{"compound": "a free-standing (001) film of 6 cation layers cut from monoclinic (P21/c) Hf0.5Zr0.5O2", "system": "Hf and Zr in alternate planes, with 1 H2O taken up on each face per 27 Å² cell", "method": "HSE06 on r2SCAN+rVV10 geometries", "remark": "this method missed its lab check; sensitive to the arrangement of H; the k-mesh can miss a band edge", "bulk-referenced IP of the surface with the higher vacuum energy [eV]": 7.86, "ionization energy (IE) from the bulk VBM to the lower of the two faces' vacuum levels [eV]": 7.76}
{"compound": "unsupported 5-cation-layer ZrO2 (101) slab cleaved from the tetragonal P42/nmc phase", "system": "indexed in a 3.6 × 3.6 × 5.2 Å basis, double-sided H2O adsorption, 1 per side per 45 Å² cell", "method": "r2SCAN+rVV10", "remark": "not checked against measurements; sensitive to the arrangement of H; the k-mesh can miss a band edge", "energy from the valence band maximum to the vacuum level (average of both surfaces) [eV]": 6.91, "E_vac − E_CBM averaged over both faces [eV]": 2.48, "calculated energy gap (counting any surface states) [eV]": 4.43}